DFT results

1. TiAl2 (I41/amd), Sn substituting for Ti, 1 in 8: r²SCAN density of states within about 0.4 eV of the Fermi level 0.489 states/eV per atom
2. Mo5Ta7 (Cmmm), Sc replacing Ta (ScTa) (next to 8 Ta), 1 in 14: r²SCAN density of states within about 0.4 eV of the Fermi level 0.827 states/eV per atom
3. anti-CdI2-type Ti2O (P-3m1), As replacing Ti (AsTi), 1 in 18: r²SCAN density of states within about 0.4 eV of the Fermi level 0.461 states/eV per atom
4. AlNiCoTa (F-43m): HSE06 density of states within about 0.4 eV of the Fermi level 0.646 states/eV per atom
5. Bi2AuPd3Sb6 (R-3), Pb replacing Bi (PbBi), 1 in 8: rev-vdW-DF2 density of states within about 0.4 eV of the Fermi level 0.432 states/eV per atom
6. CoFe7 (R-3m), neutral Fe vacancy (VFe) (site 3 of 4), 32-atom cell: r²SCAN density of states within about 0.4 eV of the Fermi level 0.613 states/eV per atom, spin polarisation near the Fermi level -56.86 %, net spin moment of the cell 79.38 μB, largest spin moment on one atom 2.996 μB
7. InAl2Co3Ir3Hf3 (Imm2): PBEsol density of states within about 0.4 eV of the Fermi level 0.454 states/eV per atom, spin polarisation near the Fermi level 25.54 %, shear modulus (Hill average) 79.09 GPa, Young's modulus (Hill average) 209.8 GPa, highest zone-centre vibration of the computed cell 296.9 cm⁻¹, largest spin moment on one atom 0.945 μB
8. ordered CaMg0.5Zn1.5 (R-3m), Ga replacing Zn (GaZn), 1 in 12: HSE06 density of states within about 0.4 eV of the Fermi level 0.478 states/eV per atom
9. ordered Sn0.75Ge0.75Si0.5C (P1): PBEsol density of states within about 0.4 eV of the Fermi level 0.156 states/eV per atom, energy of mixing from Ge3SiC2 and Sn3SiC2 in the Cm structure 19.51 meV/atom
10. Nb3Ru (Fm-3m), Hf substituting for Nb (next to 8 Nb), 1 in 24: mBEEF (remark: doubtful: the k-mesh, or the interpolation on it, may be too coarse) density of states within about 0.4 eV of the Fermi level 0.640 states/eV per atom
11. PdMoP2 (P63/mmc), neutral P interstitial, 32-atom cell: MS0 density of states within about 0.4 eV of the Fermi level 0.313 states/eV per atom
12. B20 NiSi (P2_13): HSE06 density of states within about 0.4 eV of the Fermi level 0.233 states/eV per atom
13. NbMo11Al4 (Amm2), Cd substituting for Al (next to 11 Mo and 1 Nb), 1 in 8: r2SCAN+rVV10 density of states within about 0.4 eV of the Fermi level 0.400 states/eV per atom
14. InCo2U2 (P4/mbm), Zn replacing In (ZnIn), 16.7% Zn: r2SCAN+rVV10 density of states within about 0.4 eV of the Fermi level 1.734 states/eV per atom
15. Ga2Ti6N (P4/mmm): HISS density of states within about 0.4 eV of the Fermi level 0.658 states/eV per atom
16. Ti3C2Si (P63/mmc), Pt substituting for Ti (3-fold site), 1 in 24: r2SCAN-L density of states within about 0.4 eV of the Fermi level 0.348 states/eV per atom